First-principles data

[HSE06] PbFCl-type NdSF: maximum site-projected spin moment = 2.839 Bohr magnetons, median energy of optical transitions = 7.376 eV
[PBEsol] MgGa2GeN4 (Pmm2): incompressibility = 165 GPa
[r2SCAN] InH3 (R-3c), at 10 GPa: volume = 9.2 Å³ per atom
[PBEsol] Mo3Co3Al2 (R32): D(E) averaged from about 0.2 eV below to about 0.2 eV above EF = 0.863 states/eV per atom
[HSE06] LiSb3O4F2 (Amm2): E_f = -1.62 eV/atom
[r2SCAN] YTiAu6 (P1), P1 order with 67% unlike pairs: ρ = 14.90 g/cm3, mean distance to the closest neighbouring atom = 2.824 Å, cell length a = 6.942 Å, unit-cell edge length b = 7.826 Å, lattice parameter c = 9.221 Å
[LDA] LiCd2AlTe4 (I-42m) (remark: doubtful: it includes the strain energy of another functional's geometry): E_f = -0.52 eV/atom
[MACE-MPA-0 (machine-learned potential)] Ti5Mo (P-3m1), on the lattice of V5Mo: single-crystal elastic constant C44 = 34.84 GPa, ν_VRH = 0.437, polycrystalline longitudinal sound velocity = 6.778 km s⁻¹, vt (polycrystal) = 2.274 km s⁻¹, θD^el = 321.7 K
[r2SCAN] Rh (Fm-3m), +2% biaxial strain in the (110) plane, other dimensions held: mean distance to the closest neighbouring atom = 2.687 Å, shortest bond length from Rh to its first coordination sphere = 2.687 Å, largest Rh–ligand distance in the first coordination shell = 2.740 Å
[rigid-ion Morse (force field)] Sr2CaSn3O9 (Pm) (remark: without LO-TO splitting): top zone-centre optical mode = 843 cm⁻¹
[SOGGA11] Ti4CoAl3 (Cm), +0.5% biaxial strain in the (001) plane: D(E) averaged from about 0.2 eV below to about 0.2 eV above EF = 0.962 states/eV per atom
[PBEsol] TaV3O8 (R-3): E_f = -2.36 eV/atom
[vdW-DF2] Li2SiSe2S (Cmc21): volume = 23.0 Å³ per atom
[r2SCAN] L12 Fe3Pt (Pm-3m), +4.5% uniaxial strain along [110], other dimensions held: mean distance to the closest neighbouring atom = 2.646 Å, shortest bond length from Pt to its first coordination sphere = 2.646 Å, largest Pt–ligand distance in the first coordination shell = 2.765 Å
[HSE06] CoPd2PtNi4 (P4/mmm) (remark: doubtful: it includes the strain energy of another functional's geometry): E_f = -0.17 eV/atom
[r2SCAN50] SnBi2ZrO6 (R3): calculated band gap = 5.08 eV